Simulation summary

Formula; Space group; Functional; Remark; Result
GaBNSb; P3m1; r²SCAN; doubtful; average Fermi velocity 9.453 10⁵ m/s
antifluorite K2Se; Fm-3m; LDA (VWN); -; electron effective mass 0.30 m_e
FePtSb; P-62m; AM05; -; magnetization M 0.9 Bohr magnetons per atom
AlBNAs; R3m; PBEsol; -; atomic volume 12 Å³/atom